Computed values

Calculations on the reaction HfCl4 → HfCl3* + Cl* at a full inhibitor layer of methanethiol (bound by MeSH + OH* → CH3S* + H2O; 3.3 per nm²), less one molecule per cell, on amorphous HfO2 film surface with an areal OH density of 6.7/nm² (1.19 nm² of surface per supercell) with r2SCAN+rVV10 (remark: one patch of a glass that a learned potential made) yield a reacting Hf···O separation at the transition state of 2.22 angstrom, a shorter reacting Cl–Hf bond distance at the saddle point of 2.67 angstrom and a max of the two reacting Cl-Hf distances at the TS of 3.31 angstrom.